Computed values

When B-site Cu in zinc-blende BAs (most favourable atomic arrangement for each defect charge) is calculated with HSE06 (remark: it may have changed its form; not checked against measurements), the change in formation energy at -1% strain under uniaxial stress along [110] in the most favourable orientation (charge -1, Fermi level at the valence band top) is -60 meV.